| Compound | Symmetry | System | Functional | Remark | E_form [eV] |
|---|---|---|---|---|---|
| La3Te2S | P-3m1 | neutral La vacancy (next to 6 Te), 24-atom cell, from the pure elements | N12 | doubtful: it includes the strain energy of another functional's geometry | 1.64 |
| tetragonal Ba4GeP | No. 123 | neutral V(Ba) defect, pure-element reservoirs, 24-atom supercell | DFT-r2SCAN | - | 1.08 |
| tetragonal NbRuPt2 | No. 123 | neutral Nb(Ru) defect, pure-element reservoirs, 32-atom supercell | MACE-MPA-0 (machine-learned potential) | - | -0.09 |
| monoclinic Cd3Hg3S2Te4 | No. 6 | neutral V(Te) defect (site 2 of 4), pure-element reservoirs, 24-atom supercell | DFT-r2SCAN | - | 1.57 |
| monoclinic Ga2B5N6As | No. 8 | neutral V(N) defect (site 5 of 6), pure-element reservoirs, 42-atom supercell | DFT-PBEsol | - | 2.68 |
| hexagonal LaAg2Al3 | No. 191 | neutral V(Ag) defect, pure-element reservoirs, 36-atom supercell | DFT-HSE06 | doubtful: it includes the strain energy of another functional's geometry | 0.72 |
| monoclinic In3Al2Sb5 | No. 8 | neutral In(Sb) defect (site 3 of 3), pure-element reservoirs, 30-atom supercell | vdW-DF-cx | doubtful: it includes the strain energy of another functional's geometry | 1.67 |
| tetragonal CaAgAl6 | No. 123 | neutral V(Al) defect (5-fold site), pure-element reservoirs, 32-atom supercell | DFT (LDA) | doubtful: it includes the strain energy of another functional's geometry | 1.13 |
| trigonal HfZrTi4N6 | No. 156 | neutral V(Ti) defect (site 3 of 4), pure-element reservoirs, 48-atom supercell | DFT-HSE06 | doubtful: it includes the strain energy of another functional's geometry | 3.06 |
| tetragonal Li2BaSiTe4 | No. 121 | neutral Si(Li) defect, pure-element reservoirs, 32-atom supercell | r2SCAN+D4 | - | 4.07 |
| tetragonal TiMoAl6 | No. 123 | neutral V(Ti) defect, pure-element reservoirs, 32-atom supercell | r2SCAN+SOC | - | 3.07 |
| La6AlBi | P4/mmm | neutral Bi vacancy, 32-atom cell, from the pure elements | r2SCAN+D3(BJ)+SOC | - | 4.12 |
| cubic Laves phase YbFe2 | - | neutral V(Yb) defect, Yb-rich environment, 24 atoms per supercell | LAK | doubtful: it includes the strain energy of another functional's geometry | 0.94 |
| cubic CaCu7O12 | No. 204 | neutral N(i) defect, pure-element reservoirs, 40-atom supercell | DFT-r2SCAN | - | 2.22 |
| monoclinic Mg3Hf2TaN6 | No. 12 | neutral V(Mg) defect (site 1 of 2), pure-element reservoirs, 36-atom supercell | DFT-HSE06 | doubtful: it includes the strain energy of another functional's geometry | 1.45 |
| rhombohedral CaLa3Pt8 | No. 160 | neutral La(Pt) defect (site 4 of 4), pure-element reservoirs, 48-atom supercell | TM | doubtful: it includes the strain energy of another functional's geometry | 2.48 |
| monoclinic Sb6Se2Te7 | No. 8 | neutral V(Sb) defect (site 3 of 6), pure-element reservoirs, 45-atom supercell | HSE06+D3(BJ) | doubtful: it includes the strain energy of another functional's geometry | 1.90 |
| Ti3S4Se2 | P3m1 | neutral S vacancy (site 4 of 4), 36-atom cell, from the pure elements | DFT (LDA) | doubtful: it includes the strain energy of another functional's geometry | 2.76 |
| trigonal YSc3Zn8 | No. 156 | neutral V(Zn) defect (site 2 of 4), pure-element reservoirs, 36-atom supercell | DFT-PBEsol | - | 1.84 |
| trigonal Cd3Hg2Zn3S8 | No. 156 | neutral V(S) defect (site 6 of 8), pure-element reservoirs, 48-atom supercell | BEEF-vdW | doubtful: it includes the strain energy of another functional's geometry | 3.09 |
| monoclinic Sr3YPt8 | No. 8 | neutral V(Pt) defect (site 4 of 4), pure-element reservoirs, 36-atom supercell | OFR2 | doubtful: it includes the strain energy of another functional's geometry | 2.17 |
| orthorhombic PdCuSn4 | No. 69 | neutral V(Pd) defect, pure-element reservoirs, 24-atom supercell | DFT-r2SCAN | - | 1.25 |
| HfRh6Ga | P4/mmm | neutral Rh vacancy (site 1 of 2), 32-atom cell, from the pure elements | MACE-MPA-0 (machine-learned potential) | - | 1.76 |
| Ti4NbMo3C4 | R3m | neutral H interstitial, 24-atom cell, from the pure elements | DFT-PBEsol | - | -0.90 |